DFT results

1. diamond cubic Si, aluminum–carbon defect pair (Al_Si–C_i), charge 0, spin 1/2, about C2v symmetry, nucleus: Si with 4 Si at 2.34 to 2.36 Å, 5.26 Å from the atom with the most spin, mean of 4 alike: PBEsol on HSE06 geometries (remark: the isotropic part lacks core polarization) ²⁹Si Fermi contact term -12.1 MHz, anisotropic ²⁹Si hyperfine constant b (A∥ = a + 2b) -1.37 MHz
2. 4H-SiC (P63mc), interstitial C next to interstitial O, 4H polytype, charge -1, spin 1/2, about Cs symmetry, nucleus: Si with 4 C at 1.83 to 1.89 Å, 2.61 Å from the atom with the most spin, mean of 2 alike: PBEsol on HSE06 geometries (remark: the isotropic part lacks core polarization) ²⁹Si Fermi contact term -103 MHz, anisotropic ²⁹Si hyperfine constant b (A∥ = a + 2b) -7.49 MHz
3. beta-Si3N4 (P63/m), Ti on Si's site next to a vacancy of N, charge 0, spin 1/2, on the N site with 3 Si at a mean 1.73 Å, about Cs symmetry, nucleus: Si with 3 N at 1.75 Å, 2.77 Å from the atom with the most spin: DD-PBE0 on HSE06 geometries (remark: the isotropic part lacks core polarization) ²⁹Si Fermi contact term -130 MHz, anisotropic ²⁹Si hyperfine constant b (A∥ = a + 2b) -10.5 MHz